Simulation summary

Q: What does HSE12s give for TaWN [P4/nmm]?
A: The computed band gap is 0.00 eV.

Task: estimate the HISS result for a neutral B interstitial in Ba2CuN2 [I4/mmm] (25-atom cell).
Answer: DOS near E_F (about ±0.4 eV) 0.305 states/eV per atom

Q: What does r²SCAN give for the (010) surface of BaScCuSe3 [P21/m] (8.0 Å film)?
A: The CBM depth below vacuum is 2.95 eV.

Task: estimate the rVV10 result for a neutral Se monovacancy (site 5 of 9) in Ta2Sn3SSe9 [P1] (30-atom cell).
Answer: DOS near E_F (about ±0.4 eV) 0.281 states/eV per atom